Computed values

Crystal	Symmetry	Case	Theory	Result
Zr3Ti3Sn2Pb	P-62m	-	DFT-PBEsol	elastic constant C33 147.1 GPa; elastic constant C44 76.04 GPa; Poisson's ratio (Hill average) 0.299; longitudinal speed of sound in a polycrystal 4.990 km/s; transverse speed of sound in a polycrystal 2.671 km/s; elastic Debye temperature 324.4 K
orthorhombic GeTe	-	at 1 GPa	DFT (LDA)	density of states within about 0.4 eV of the Fermi level 0.186 states/eV per atom